optB86b-vdW gives Cl substituting for S (next to 3 Hf) in HfSn2S2Se4 (space group P3m1) (1 in 8) a calculated highest occupied to lowest unoccupied eigenvalue gap of 0.000 eV.

HSE06 hybrid DFT gives nickel-site copper (CuNi) in 2H-barium nickel trioxide (space group P63/mmc, no. 194) (site fraction 1/6) a calculated highest occupied to lowest unoccupied eigenvalue gap of 1.112 eV, a net spin magnetization integrated over the cell of 1 μ_B and a maximum spin magnetic moment on a single atom of 0.406 μ_B.

DFT-LDA gives platinum-site gold (AuPt) (site 3 of 3) in Pt3SnSeS7 (space group Cm, no. 8) (Au doping level: 16.7%) a calculated highest occupied to lowest unoccupied eigenvalue gap of 0.000 eV.

r2SCAN meta-GGA gives nitrogen-site germanium (GeN) in rocksaline MgMoN2 (site fraction 1/16) a calculated highest occupied to lowest unoccupied eigenvalue gap of 0.000 eV and a calculated largest spacing between adjacent energy levels near the Fermi level of 0.207 eV.

DFT (PBEsol) gives zinc-site gallium (GaZn) (site 4 of 4) in HgZn2Te3 (space group Pm, no. 6) (site fraction 1/8) a calculated highest occupied to lowest unoccupied eigenvalue gap of 0.000 eV.

rVV10 predicts that Ta substituting for Hf in HfTe5 (space group Cmcm) (1 in 6) has a calculated highest occupied to lowest unoccupied eigenvalue gap of 0.000 eV.

r2SCAN meta-GGA predicts that Y8CuAs3Te4 (space group R-3m, no. 166) has a calculated highest occupied to lowest unoccupied eigenvalue gap of 0.000 eV.

DD-r2SCANH gives a neutral vacancy on the scandium sublattice (VSc) in ScBi3O6 (space group P21/c, no. 14) (supercell of 40 atoms) a calculated highest occupied to lowest unoccupied eigenvalue gap of 1.367 eV, a net spin magnetization integrated over the cell of 1 μ_B and a maximum spin magnetic moment on a single atom of 0.214 μ_B.

optPBE-vdW predicts that a neutral Cu interstitial in HgZn2SeTe2 (space group P3m1) (36-atom cell) has a calculated highest occupied to lowest unoccupied eigenvalue gap of 0.000 eV.

DFT (PBEsol) gives arsenic-site phosphorus (PAs) (site 2 of 2) in In3N2As (space group P3m1, no. 156) (site fraction 1/6) a calculated highest occupied to lowest unoccupied eigenvalue gap of 0.000 eV.

r2SCAN meta-GGA gives a neutral vacancy on the phosphorus sublattice (VP) (next to 1 P) in InGaP2 (space group R-3m, no. 166) (supercell of 32 atoms) a calculated highest occupied to lowest unoccupied eigenvalue gap of 0.000 eV.

HSE06 hybrid DFT predicts that tin-site indium (InSn) (site 2 of 2) in SnSiGe2 (space group Pmc21, no. 26) (site fraction 1/8) has a calculated highest occupied to lowest unoccupied eigenvalue gap of 0.000 eV.